silicon-I, vanadium interstitial defect, charge +2, 3 unpaired electrons, no free-carrier scattering, 1e20 defects/cm³; HSE06 (partly with r2SCAN force constants) + T-matrix and Boltzmann transport (remark: the same calculation in r2SCAN missed its lab check on dopants that give free carriers; leaves out scattering by the defect's spin or reorientation); lattice thermal conductivity at 300 K (with only the defect's force-constant change, as if it had no mass): 125 W/(m K)
diamond-cubic germanium [Fd-3m, #227], substitutional Se (SeGe), neutral; HSE06 (partly with r2SCAN force constants) + T-matrix and Boltzmann transport (remark: the same calculation in r2SCAN missed its lab check; rough, as its electronic state depends on the k-points; the force constants are rough); lattice thermal conductivity at 300 K (1e17 defects/cm³): 66.4 W/(m K); lattice thermal conductivity at 300 K (1e18 defects/cm³): 65.6 W/(m K); lattice thermal conductivity at 300 K (1e19 defects/cm³): 59.4 W/(m K); lattice thermal conductivity at 300 K (1e20 defects/cm³): 37.8 W/(m K); lattice thermal conductivity at 300 K (1e21 defects/cm³): 14.1 W/(m K)
monoclinic gallia, As replacing O (AsO), threefold (two tetrahedral Ga neighbors) O site, charge +1, no free-carrier scattering, 1e20 defects/cm³, axes b < c < a; HSE06 (partly with r2SCAN force constants) + T-matrix and Boltzmann transport (remark: the same calculation in r2SCAN missed its lab check on dopants that give free carriers; the defect's scattering is probably a little low); lattice thermal conductivity at 300 K (along a): 9.72 W/(m K); lattice thermal conductivity at 300 K (along b): 14.9 W/(m K); lattice thermal conductivity at 300 K (perpendicular to a and b): 13.0 W/(m K)
zinc blende gallium(III) arsenide [F-43m, #216], Cu interstitial defect (Cu<sub>i</sub>), charge +1, no free-carrier scattering, 1e20 defects/cm³; PBEsol (partly with r2SCAN force constants) + T-matrix and Boltzmann transport (remark: the same calculation in r2SCAN missed its lab check on dopants that give free carriers; the defect's scattering is probably a little low; rough, as an atom is too loosely held to be harmonic; rough, as it relaxed to another structure than r2SCAN's; that move may be an artifact of one k-point); lattice thermal conductivity at 300 K (with only the defect's force-constant change, as if it had no mass): 20.7 W/(m K)
hexagonal gallium(III) nitride, Ba replacing Ga (BaGa), charge -1, no free-carrier scattering, 1e20 defects/cm³; PBEsol (partly with r2SCAN force constants) + T-matrix and Boltzmann transport (remark: the same calculation in r2SCAN missed its lab check on dopants that give free carriers; the defect's scattering is probably a little low; from a small supercell, whose images affect the defect strongly); lattice thermal conductivity at 300 K (perpendicular to c): 78.4 W/(m K); lattice thermal conductivity at 300 K (along c): 75.8 W/(m K)
sapphire (aluminium oxide), Ce replacing Al (CeAl), charge +1, no free-carrier scattering, averaged over directions; r2SCAN + T-matrix and Boltzmann transport (remark: this method missed its lab check on dopants that give free carriers; the defect's scattering is probably a little low; may not be converged in the phonon mesh); lattice thermal conductivity at 300 K (1e17 defects/cm³): 39.5 W/(m K); lattice thermal conductivity at 300 K (1e18 defects/cm³): 39.0 W/(m K); lattice thermal conductivity at 300 K (1e19 defects/cm³): 36.3 W/(m K); lattice thermal conductivity at 300 K (1e20 defects/cm³): 25.8 W/(m K); lattice thermal conductivity at 300 K (1e21 defects/cm³): 10.7 W/(m K)
indium gallium zinc oxide (ZnInGaO<sub>4</sub>) [R3m, #160], Al replacing Zn (AlZn), ordered model, charge +1, no free-carrier scattering, 1e20 defects/cm³, averaged over directions; PBEsol (partly with r2SCAN force constants) + T-matrix and Boltzmann transport (remark: the same calculation in r2SCAN missed its lab check on dopants that give free carriers; the defect's scattering is probably a little low; the real, disordered material conducts heat much less well); lattice thermal conductivity at 300 K (with only the defect's force-constant change): 21.8 W/(m K)
tetragonal rutile stannic oxide, B replacing Sn (BSn), charge -1, B relaxed off the site, like an interstitial beside a vacancy, no free-carrier scattering, 1e20 defects/cm³, averaged over directions; PBEsol (partly with r2SCAN force constants) + T-matrix and Boltzmann transport (remark: the same calculation in r2SCAN missed its lab check on dopants that give free carriers); lattice thermal conductivity at 300 K (with only the defect's mass change): 32.7 W/(m K)
4H-silicon carbide, Pb replacing Si (PbSi), 4H polytype, hexagonal (h) Si site, neutral, averaged over directions; HSE06 (partly with r2SCAN force constants) + T-matrix and Boltzmann transport (remark: the same calculation in r2SCAN missed its lab check; rough, as it's largely extrapolated to long waves; from a small supercell, whose images affect the defect strongly); lattice thermal conductivity at 300 K (1e21 defects/cm³): 38.8 W/(m K)
cubic boron arsenide [F-43m, #216], O replacing As (OAs), charge +1, O relaxed off the site, no free-carrier scattering; HSE06 (partly with r2SCAN force constants) + T-matrix and Boltzmann transport (remark: the same calculation in r2SCAN missed its lab check on dopants that give free carriers; from a small supercell, whose images affect the defect strongly); lattice thermal conductivity at 300 K (1e17 defects/cm³): 1560 W/(m K); lattice thermal conductivity at 300 K (1e18 defects/cm³): 1160 W/(m K); lattice thermal conductivity at 300 K (1e19 defects/cm³): 395 W/(m K); lattice thermal conductivity at 300 K (1e20 defects/cm³): 105 W/(m K)
c-boron nitride, C replacing B (CB), charge -1, C relaxed off the site, no free-carrier scattering, 1e20 defects/cm³; r2SCAN + T-matrix and Boltzmann transport (remark: this method missed its lab check on dopants that give free carriers; the defect's scattering is probably a little low); lattice thermal conductivity at 300 K (with only the defect's force-constant change): 464 W/(m K)
wurtzite zinc(II) oxide [P6<sub>3</sub>mc, #186], Er replacing Zn (ErZn), charge +1, no free-carrier scattering, 1e20 defects/cm³, averaged over directions; PBEsol (partly with r2SCAN force constants) + T-matrix and Boltzmann transport (remark: the same calculation in r2SCAN missed its lab check on dopants that give free carriers); lattice thermal conductivity at 300 K (with only the defect's mass change): 32.0 W/(m K)